r2SCAN+U run on vanadium antimonate (VSbO4) (P-421m, tetragonal) finished: E_f = -2.09 eV per atom
GGA-PBE run on cesium silver indium chloride double perovskite (Fm-3m, cubic) finished: E_f = -1.43 eV per atom